Computed values

Formula; Symmetry; Case; Theory; Remark; Formation enthalpy change of the defect in charge state -2 with uniaxial loading along [100] to +1% strain, preferred orientation, Fermi energy at the valence-band edge [meV]
rhombohedral lanthanum aluminium oxide; R3̄c, #167; La vacancy (V_La), ground-state structure at each charge state q; HSE06; "rough, as the host's stress is far from linear; the supercell may bias an open shell's anisotropy; it may have changed its form; not checked against measurements"; -87